DFT results

formula  system  method  mean bond length of Zr (inside a domain) [Å]  mean bond length of Zr (at the wall) [Å]  mean bond length of Zr (at the moving wall's transition state) [Å]
the 180° domain wall on (010) in polar orthorhombic (Pca21) ZrO2  with the tetragonal pattern kept and the polar layers in register, strained across the polar axis by 0% along a and -1.5% along b  r2SCAN+rVV10  2.154  2.234  2.174